Computed values

formula, system, method, remark, stabilisation from relaxing the in-plane cell [meV per cation]
free-standing (001) slab of polar orthorhombic (Pca21) Hf0.5Zr0.5O2 with 6 cation layers, "[001] polar axis, layer-by-layer Hf/Zr ordering, in-plane lattice vectors relaxed, as-cut reference areas, adsorbate-free, faces assigned by as-cut polarity", r²SCAN+rVV10, "not checked against measurements; the film left that phase as it relaxed, and what it became depends on the search", 131.6